Calculated properties

Lu2NiIrAl4 [Amm2], (010) in-plane biaxial strain of +3%, no out-of-plane cell relaxation by DFT-PBEsol -> DOS near EF (about ±0.2 eV) 0.519 states/eV per atom, strain energy Es 20.56 meV/atom, average of the two in-plane principal stresses (tension taken as positive) 6.053 GPa
CrTi2NbN4 [R3m] by DFT-PBEsol -> calculated band gap 0.00 eV
VSSe [Cm] by r²SCAN+D3(BJ) (remark: doubtful: the gap is so narrow that the bands may be crossed or inverted) -> calculated band gap 0.06 eV
ordered Ga0.25Al0.75Sb0.25P0.25As0.5 [Imm2], Imm2-type order, 100% pairs of dissimilar atoms by r²SCAN+D3(BJ) -> electron effective mass 0.18 mₑ